Calculated properties

mBEEF predicts that Y3Sc3In2N8 (space group P2/m) has an average volume per atom of 13.0 Å³/atom. r²SCAN+D3(BJ) predicts that SrCdAsI (space group R-3m) has an average volume per atom of 32.3 Å³/atom.